First-principles data

rhombohedral ordered Sn₀.₅Ge₈.₅As [R3m, #160] by r2SCAN+rVV10 → heat of formation 0.00 eV per atom
trigonal In₄MgTe₄ [P3̄m1, #164] by r2SCAN+rVV10 → heat of formation -0.48 eV per atom